{"formula": "4H-SiC", "case": "Li-for-C substitution (Li_C), at the 2a Wyckoff position with 4 Si nearest neighbours, average distance 1.89 Å", "xc": "r²SCAN", "minimum Li–C interatomic distance in charge state -1 [Å]": 2.01, "off-center distance of the Li dopant, charge state -1 [Å]": 1.48}